DFT results

crystal; space group; system; theory; result
Pb₂ZrNbO₆; R3m, rhombohedral; -; r²SCAN; frequency of the lowest Γ-point optical mode (negative values denote imaginary frequencies) -62.82 1/cm
Cs₂Li₄Br₅Cl; I4̄2m, tetragonal; [100]–[001] shear strain: +2.4%; PBEsol; "frequency of the lowest Γ-point optical mode (negative values denote imaginary frequencies) 45.92 1/cm; mean high-frequency relative permittivity 2.977; mean long-wavelength refractive index 1.726"
BaSrS2O8; R-3; -; PBEsol0+SOC; frequency of the lowest Γ-point optical mode (negative values denote imaginary frequencies) 69.55 1/cm
YNbN₂; P6₃/mmc, hexagonal; +4.5% equibiaxial strain in (0001); HISS; frequency of the lowest Γ-point optical mode (negative values denote imaginary frequencies) 111.8 1/cm
SnSi₂; C2/m, monoclinic; -; r²SCAN; "frequency of the lowest Γ-point optical mode (negative values denote imaginary frequencies) 75.08 1/cm; isotropic average of the lattice thermal conductivity tensor at 300 K 34.67 W/(m·K); average κ_L at 300 K (isotopically pure) 37.75 W/(m·K)"
TiTaWAl; F4̄3m, cubic; -; EAM (force field); frequency of the lowest Γ-point optical mode (negative values denote imaginary frequencies) 123.8 1/cm
IrPdCuGa; F4̄3m, cubic; +2% equibiaxial strain in (001); PBEsol; frequency of the lowest Γ-point optical mode (negative values denote imaginary frequencies) 133.6 1/cm
LuTaS₄; C2/c, monoclinic; ε = +1.5% along [001], all other strain components zero; HSE12+SOC; frequency of the lowest Γ-point optical mode (negative values denote imaginary frequencies) 68.72 1/cm
Cd2Zn2Se3Te; Pm; +4.5% shear strain between [001] and [010]; HSE06; frequency of the lowest Γ-point optical mode (negative values denote imaginary frequencies) 37.84 1/cm
CuIn₂BiSe₂; I4̄m2, tetragonal; -; r²SCAN; frequency of the lowest Γ-point optical mode (negative values denote imaginary frequencies) 22.78 1/cm
ordered In₀.₆Al₀.₄P₀.₄Sb₀.₆; R3m, rhombohedral; ε = +3% along [11̄00], all other strain components zero; PBEsol; frequency of the lowest Γ-point optical mode (negative values denote imaginary frequencies) 26.65 1/cm
K₂Li₂SnTe₄; Fmm2, orthorhombic; -; r²SCAN; "frequency of the lowest Γ-point optical mode (negative values denote imaginary frequencies) 50.86 1/cm; mean high-frequency relative permittivity 5.713; mean long-wavelength refractive index 2.390"